DFT results

r2SCAN predicts that the CdHgZnTe3(100) surface (#44) (6.7 Å thick film) has a surface energy of 0.26 J/m2.